{"formula": "tetragonal SnGe6Si", "sg": "P-42m", "xc": "hybrid DFT (HSE06)", "heat of formation [eV atom⁻¹]": 0.05}
{"formula": "CdNiTi2O7", "sg": "Cmcm", "xc": "DFT (r2SCAN)", "G-modulus [GPa]": 110, "Young's modulus E [GPa]": 283}
{"formula": "monoclinic Al3F11", "sg": "C2/c", "xc": "DFT (r2SCAN)", "crystallographic density D_x [g/cm^3]": 3.17, "decomposition energy ΔE_d (compound minus competing phases) [meV per atom]": 11, "atomization energy per atom [eV atom⁻¹]": 4.76}
{"formula": "orthorhombic K4Li3Tl2Ga3F18(103) slab", "sg": "Immm", "xc": "DFT (r2SCAN)", "surface energy γ [J/m^2]": 0.45}